Simulation summary

## indium zinc oxide (amorphous, 2 In per 1 Zn), O atom (bonded to 3 In; to 4 In without the defect; 2.35 Å from the defect) at an O vacancy (charge +2; the missing O was bonded to 3 In and 1 Zn; nearest metals In at 2.3 Å, In at 2.5 Å, In at 2.6 Å, In at 2.8 Å and Zn at 2.9 Å)
DFT-r2SCAN results
remark: such values missed their lab check; a learned potential made the glass; includes a lasting rearrangement of the glass
quadrupole coupling C_Q of ¹⁷O: 6.60 MHz
field-gradient asymmetry η: 0.43

## fcc Ir Σ5 (001) twist grain boundary containing Sn, 1 solute atom per 0.74 nm²
DFT-PBEsol results
remark: only its sign in r2SCAN was checked against measurements
Rice-Wang change in the work of separation per solute atom (negative if embrittling) (solute at its most stable site on either fracture surface): -2.05 eV

## substitutional P at the Si dangling-bond site (three N neighbours) near the interface between Si3N4 and the polar faces of GaN, 5.1 Å from the N-face GaN (000-1) interface (interface 2) into the amorphous Si3N4
HISS results
remark: one site in one model; not checked against measurements
passivation reaction energy (negative if exothermic) exchanging atoms with black P and Si (Fermi level at mid-gap of GaN): -0.16 eV

## gas-phase dissociative ionization of WF6(thf) forming THF⁺ and neutral WF6 plus 2 e⁻, thf: tetrahydrofuran
B2GP-PLYP-D3(BJ)//ωB97X-D3(BJ) results
remark: not checked against measurements
thermochemical threshold energy at 0 K: 9.59 eV

## MgZnO2 in space group Pmc2₁ doped to 1.3×10²¹ cm⁻³ with H on the O sublattice (3.12% of sites), ordered alloy, periodic array of neutral dopants, site beside 2 Mg and 2 Zn, at the undoped r2SCAN lattice, site symmetry m, no spin-orbit coupling
HSE06 on r²SCAN geometries results
remark: this method missed its lab check; another form is close in energy, and other methods may prefer it; the Fermi level is uncertain
Fermi level above the valence band edge: 4.769 eV
rise of the absorption edge: 0.940 eV

## splitting of the Si–Si linkage in SiH2(OH)-SiH3 (a molecular model of silicon) by the combined action of HF and H3O⁺ in water, associative route in 1 M pre-associated etchant with 3 extra explicit solvent waters
ωB97M-V/SMD//B3LYP-D4 results
remark: this method missed its lab check
gas-phase electronic part of the Gibbs energy barrier at 25 °C: 134.0 kJ/mol
continuum solvation part of the Gibbs energy barrier at 25 °C: -86.8 kJ/mol
zero-point part of the Gibbs energy barrier at 25 °C: 8.6 kJ/mol
thermal enthalpy part of the Gibbs energy barrier at 25 °C: 0.1 kJ/mol
entropic (-TΔS) part of the Gibbs energy barrier at 25 °C: 49.6 kJ/mol

## SiBr4(ads) → SiBr3(ads) + Br(ads) on Si-terminated Mo5Si3(110)
RPBE//rev-vdW-DF2 results
remark: the reactant is unbound in this method, so this means little
activation barrier from the adsorbed reactant: 0.49 eV

## baddeleyite (zirconium oxide), defect pair of a substitutional chlorine impurity at the oxygen site and a substitutional carbon impurity at the oxygen site, charge -2, spin 1/2, on the O site with 4 Zr at a mean 2.21 Å and the O site with 3 Zr at a mean 2.09 Å, about C1 symmetry, nucleus: C with 4 Zr at 2.13 to 2.21 Å, part of the defect, 4.83 Å from the atom with the most spin
PBEsol on HSE06 geometries results
isotropic ¹³C hyperfine coupling a: -0.26 MHz
axial ¹³C hyperfine coupling b (A∥ = a + 2b): -0.09 MHz
net spin on the atom (in its Voronoi cell): 0.000 electrons

## acetone adsorbed on Si(111), with one H on each top Si atom, coverage 0.87 per nm², reacted: C3H7O (with H from the surface, on Si)
HSE06-D3//r²SCAN+rVV10 results
remark: not checked against measurements; other products may be lower
reactive adsorption energy from the gas (negative if exothermic): -1.71 eV

## (0001) surface of β-Si3N4 bearing 6.0 NH2 and 6.0 NH per square nanometer, band of the Si-N stretch of NH2 bonded to Si (mixed with the motion of the slab's own bonds; 4 modes per cell) at the reacting site after the step Mo(CO)6 → Mo(CO)5* + CO, cell covering 1.5 square nanometres
DFT-PBEsol results
remark: the product may have lower forms
mean length of the stretching bonds: 1.731 Å

## free-standing (0001) film of hexagonal La2O3, space group P-3m1, 4 cation layers thick, indexed on a 3.9 × 3.9 × 6.1 Å cell, 2×2 supercell, 3 O per face replaced by NH, per 53 Å² cell
r²SCAN+rVV10 results
remark: not checked against measurements; sensitive to the arrangement of H; the k-mesh can miss a band edge
ionisation energy (mean of both faces): 4.64 eV
electron affinity (mean of both faces): 1.29 eV
computed band gap (counting any surface states): 3.35 eV

## Ge-Si bond breaking by NH2O⁻(aq) in SiGe modeled as a GeH2(OH)-SiH3 cluster, 1 M etchant, 3 more waters treated explicitly, associative channel
B3LYP-D4/C-PCM results
remark: this method missed its lab check; ωB97M-V's barriers for Ge and SiGe are far above those from measured etch rates
Gibbs energy rise at 25 °C (between the two points that set ωB97M-V's barrier): 89.7 kJ/mol